Task: estimate the transition-state theory on RPBE with r2SCAN+rVV10's prefactor result for an isolated Cu adatom at an Ge-alloyed B-type step edge on Cu(111) (Ge in alternate edge sites) (remark: the same calculation in r2SCAN+rVV10 missed its lab check on barriers; the added element's arrangement is assumed).
Answer: jump rate per path over the step edge to the lower terrace at 25 °C 1.4e+07 s⁻¹, jump rate per path over the step edge to the lower terrace at 100 °C 1.5e+08 s⁻¹, jump rate per path over the step edge to the lower terrace at 250 °C 2.4e+09 s⁻¹ and jump rate per path over the step edge to the lower terrace at 400 °C 1.1e+10 s⁻¹

Q: What does ωB97M-V//ωB97X-D3(BJ) give for the gas-phase dissociative ionization e⁻ + Hf(NH2)(NMe2)2 → Hf(NH2)(NMe2)⁺ + NMe2 + 2 e⁻ (remark: not checked against measurements)?
A: The Eth (thermochemical, 0 K) is 9.80 eV.

Task: estimate the non-spin-polarized r2SCAN+rVV10//rev-vdW-DF2 in VASP result for the reaction Rh(EtCp)* → Rh* + (EtCp)* on Rh(211) (remark: the same calculation in rev-vdW-DF2 missed its lab check; these minima needn't be the lowest).
Answer: activation barrier of the forward step, referenced to the local minimum just before the saddle point 0.058 eV and reverse barrier from the local minimum just after the transition state 0.319 eV

Task: estimate the LAK ΔSCF on r2SCAN geometries result for a Ga atom (neighbours O at 1.84, 1.85 and 1.87 Å; H at 1.57 Å; nearest metal Zn at 2.96 Å; 1.57 Å from the defect) at an O vacancy holding one H (charge +1; as H on metal; the missing O was bonded to 1 In, 1 Ga and 2 Zn; nearest metals Ga at 1.9 Å, In at 2.3 Å, Zn at 2.6 Å, Zn at 3.1 Å and In at 3.6 Å) in amorphous InGaZnO₄ (remark: not checked against measurements; a learned potential made the glass; includes a lasting rearrangement of the glass; without the cell's charged background, about 0.2 eV higher per unit of positive charge).
Answer: EB(Ga 2p) − ⟨EB(Ga 2p, defect-free film)⟩ -0.14 eV

Task: estimate the ωB97M-V//ωB97X-D3(BJ) result for the gas-phase dissociation AsMe2⁺ → AsMe⁺ + CH3 (remark: not checked against measurements).
Answer: D(0 K) 3.26 eV

Q: What does HSE06 ΔSCF on r2SCAN+rVV10 geometries give for a C atom (in C4H10Al; bonded to 2 H, C and Al; C-C 1.54 Å, C-Al 1.96 Å) of the adsorbed product of the step O-H* + AlEt3 → O-AlEt2* + C2H6 on OH-terminated α-cristobalite SiO₂(101) bearing 4.9 single Si–OH groups per square nanometer (adsorbed at a surface density of 0.61 × 10¹⁴ per cm²) (remark: not checked against measurements; the product may have lower forms)?
A: The carbon 1s core-electron binding energy shift (ΔCEBE) from C bonded to 2 H, C and Al in an isolated Al(C₂H₅)₃ molecule is -0.74 eV.

Task: estimate the r2SCAN with HSE06 band edges result for substitutional Cu on the Be site in wurtzite BeO [P6₃mc] (best-case growth conditions for incorporation, μ_Cu = -0.47 eV and μ_Be = -4.85 eV with the elemental standard states as zero) (remark: an unsure finite-size correction; not checked against measurements).
Answer: E_form at the VBM (q = -3) 24.81 eV

Task: estimate the rev-vdW-DF2 result for HMe-amd adsorbed on Si-terminated CoSi2(111) (HMe-amd: N,N'-dimethylacetamidine) (remark: this method missed its lab check on binding energies).
Answer: free energy of adsorption with harmonic vibrational contributions at 200 °C and 10 Pa -0.13 eV, free energy of adsorption with harmonic vibrational contributions at 300 °C and 10 Pa 0.15 eV and free energy of adsorption with harmonic vibrational contributions at 400 °C and 10 Pa 0.42 eV

Task: estimate the CCSD(T)//ωB97X-D3(BJ) result for gaseous Sc(OH) (name: hydroxoscandium) (remark: not checked against measurements).
Answer: adiabatic ionisation potential (AIP) 6.56 eV, vertical electron affinity (VEA) 0.22 eV, adiabatic electron affinity (AEA) 0.39 eV and vertical detachment energy of the anion 0.57 eV

Task: estimate the one-shot HSE06 on r2SCAN+rVV10 orbitals and geometries result for a free-standing (100) film of 6 cation layers cut from polar orthorhombic (Pca21) Hf0.5Zr0.5O2 (polar axis c, Hf and Zr in alternate planes, 1×2 cell, bare, doped with 1 Ti for Hf per 51 Å² cell, dopants in the middle layers) (remark: not checked against measurements; the doped film is only metastable).
Answer: solution energy with chemical potentials set by rutile TiO₂ and m-HfO₂ -0.018 eV per Ti

Task: estimate the RPBE result for a vacancy of Al in θ-CuAl2 [I4/mcm] (remark: not checked against measurements).
Answer: lowest eigenvalue of the elastic dipole tensor (positive for lattice expansion) -3.9 eV, intermediate principal elastic dipole component (sign convention: positive = expansive) -2.7 eV and maximum eigenvalue of the elastic dipole tensor Pij (positive = expansive) -0.5 eV

Q: What does B3LYP-D4/C-PCM give for the intermediate in the aqueous oxidation of the Si-Ge bond of Si(GeH3)(OH)2-GeH3 (a cluster model of SiGe) by H2O2 with NH3 (3 further explicit waters, etchant at 1 mol/L, its parts already together, multistep oxidation; at this point: adduct)?
A: The Si-Ge bond distance (bond to the leaving group) is 2.432 angstrom.